Simulation summary

With r2SCAN, we obtain for Hf1 In5 Ru1 (No. 123) a DOS at EF of 0.42 per eV per atom. Calculations on In2 La1 Sc1 (No. 225) with r2SCAN yield a DOS at EF of 0.55 per eV per atom. With r2SCAN, we obtain for Ge1 Ni1 Ru1 Zn1 (No. 216) a DOS at EF of 0.45 per eV per atom. With r2SCAN, we obtain for SrIrIn3Ga (Pmma) a DOS at EF of 0.20 per eV per atom.